According to r2SCAN+rVV10, the etch step (*O)Si(CH3)3 + HF(g) + H2O(g) → (*O)SiF(CH3)2 + CH4(g) + H2O(g) (HF replacing CH3, with H2O as the proton's relay) on α-cristobalite SiO2(101) with 2.4 OSiMe3 and 2.4 OH per nm² (1.63 nm² cell) (remark: this method missed its lab check on barriers; a higher saddle may lie on the way) has an activation barrier (from the adsorbed state) of 2.42 eV, a transition-state energy (relative to the separated reactants) of 0.93 eV and a reverse barrier (from the adsorbed products) of 3.37 eV.